Crystal, Symmetry, System, Method, Result
Hf3Si2, P4/mbm, biaxially strained by +1% in the (001) plane, revTPSS, DOS near E_F (about ±0.2 eV) 0.710 states/eV per atom
In4BSb5, Imm2, biaxially strained by -0.5% in the (001) plane, HSE03, DOS near E_F (about ±0.2 eV) 0.017 states/eV per atom; elastic strain energy 0.376 meV per atom; average in-plane stress (tensile positive) -0.387 GPa
Ta2WTi, Fm-3m, -, OFR2, DOS near E_F (about ±0.2 eV) 1.453 states/eV per atom
HfTiSe2Te2, P-3m1, uniaxial [11-20] strain of +0.5%, HSE06+D3(BJ), DOS near E_F (about ±0.2 eV) 0.287 states/eV per atom; elastic strain energy 0.204 meV per atom; σ_uniaxial (tensile > 0) 0.551 GPa
Ca2Bi3, Immm, -, r²SCAN, DOS near E_F (about ±0.2 eV) 0.422 states/eV per atom; Hill shear modulus 15.06 GPa; E_Hill 40.26 GPa; VRH Poisson's ratio 0.336; polycrystalline longitudinal sound velocity 2.901 km s⁻¹; transverse acoustic velocity v_T in polycrystalline form 1.441 km s⁻¹
SrMg2Sn2, I4/mmm, uniaxial [110] strain of -1.2%, LAK, DOS near E_F (about ±0.2 eV) 0.311 states/eV per atom; elastic strain energy 0.632 meV per atom; σ_uniaxial (tensile > 0) -0.535 GPa
Y3N2, P-3m1, -, r²SCAN+SOC, DOS near E_F (about ±0.2 eV) 0.297 states/eV per atom
ScGe, Cmcm, biaxially strained by +1.6% in the (001) plane, GGA-PBEsol, DOS near E_F (about ±0.2 eV) 0.497 states/eV per atom; average electron speed at the Fermi level 4.494 10⁵ m/s; elastic strain energy 5.959 meV per atom; average in-plane stress (tensile positive) 3.039 GPa
Zr6CSb, R-3, -, GGA-PBEsol, DOS near E_F (about ±0.2 eV) 0.776 states/eV per atom; Hill shear modulus 51.10 GPa; E_Hill 132.9 GPa; single-crystal elastic constant C11 178.7 GPa; single-crystal elastic constant C12 65.85 GPa; single-crystal elastic constant C13 79.12 GPa
TaW4N5, Amm2, -, OFR2, DOS near E_F (about ±0.2 eV) 0.446 states/eV per atom
InGa3AsSb3, P3m1, on the lattice of InGa3PSb3, DFT-LDA, DOS near E_F (about ±0.2 eV) 0.067 states/eV per atom
Y2ZnGe3, P-6m2, -, r²SCAN, DOS near E_F (about ±0.2 eV) 0.251 states/eV per atom; unscreened plasma energy averaged over polarisation directions 3.861 eV; Drude plasma frequency for light polarized in the basal plane 4.319 eV; Drude plasma frequency for light polarized along c 2.724 eV; directionally averaged resistivity–mean free path product 24.48 10⁻¹⁶ Ω m²; basal-plane ρλ 20.06 10⁻¹⁶ Ω m²
Sc3InS, Pm-3m, -, WC, DOS near E_F (about ±0.2 eV) 0.550 states/eV per atom
GaAl2P3, Immm, -, SG4, DOS near E_F (about ±0.2 eV) 0.413 states/eV per atom
Pt5Cu, P-62m, -, GGA-PBEsol, DOS near E_F (about ±0.2 eV) 1.585 states/eV per atom; Hill shear modulus 66.69 GPa; E_Hill 184.4 GPa; single-crystal elastic constant C11 388.8 GPa; single-crystal elastic constant C12 226.3 GPa; single-crystal elastic constant C13 190.4 GPa
SrAu5, P6/mmm, on the lattice of SrPt5, GGA-PBEsol, DOS near E_F (about ±0.2 eV) 0.344 states/eV per atom; unscreened plasma energy averaged over polarisation directions 5.588 eV; Drude plasma frequency for light polarized in the basal plane 4.583 eV; Drude plasma frequency for light polarized along c 7.189 eV; directionally averaged resistivity–mean free path product 13.56 10⁻¹⁶ Ω m²; basal-plane ρλ 17.93 10⁻¹⁶ Ω m²
Ba2Au2Sn, Immm, biaxially strained by -1.5% in the (100) plane, mBEEF, DOS near E_F (about ±0.2 eV) 0.292 states/eV per atom
BaPtBiO6, P312, -, GGA-PBEsol, DOS near E_F (about ±0.2 eV) 0.830 states/eV per atom
HfNi6Al, P4/mmm, -, HSE, DOS near E_F (about ±0.2 eV) 0.487 states/eV per atom
MgHfNiZn, F-43m, in the MgHfPtZn lattice, GGA-PBEsol, DOS near E_F (about ±0.2 eV) 0.588 states/eV per atom; average electron speed at the Fermi level 4.000 10⁵ m/s; maximum local spin moment 0.000 Bohr magnetons; unscreened plasma energy averaged over polarisation directions 4.073 eV; directionally averaged resistivity–mean free path product 13.65 10⁻¹⁶ Ω m²
Cd3SeTe2, Immm, -, DFT-LDA, DOS near E_F (about ±0.2 eV) 0.397 states/eV per atom
AlCo3Ge2, P6/mmm, in the SnCo3Ge2 lattice, PBEsol+SOC, DOS near E_F (about ±0.2 eV) 0.775 states/eV per atom; maximum local spin moment 0.063 Bohr magnetons; max. abs. orbital moment on a single atom 0.007 Bohr magnetons
NiCuSn4, P4/mmm, [110]–[001] shear strain: +1.2%, HSE12s, DOS near E_F (about ±0.2 eV) 0.342 states/eV per atom; elastic strain energy 0.271 meV per atom; tangential stress 0.308 GPa
Sn3S2Se2Te2, P3m1, in the Pt3S2Se2Te2 lattice, HISS, DOS near E_F (about ±0.2 eV) 0.105 states/eV per atom